Calculated properties

BiSbS3 [No. 62]
functional: r2SCAN+rVV10
cell volume per atom: 24.8 A^3/atom

Cu2MgSiSe2S2 [No. 42], (113) face, Se-terminated, with Si beneath, from the bulk band edges
functional: HSE06 hybrid DFT
ionization energy: 5.95 eV

CaY2ZrO6 [R3], Y vacancy, site 3a at 0 0 0.72, in the growth that favours it most
functional: r2SCAN with HSE06 band edges
formation energy (charge +1, Fermi level at VBM): 4.63 eV
formation energy (charge 0, Fermi level at VBM): 5.73 eV
formation energy (charge -2, Fermi level at VBM): 8.55 eV
formation energy (charge -3, Fermi level at VBM): 10.47 eV

4H-carborundum, carbon–arsenic complex (CSi–AsSi)
functional: HSE06 hybrid DFT
remark: at or just beyond a band edge in HSE06
(+1/-1) transition level above the valence band: 3.15 eV
(+1/-1) transition level below the conduction band: -0.01 eV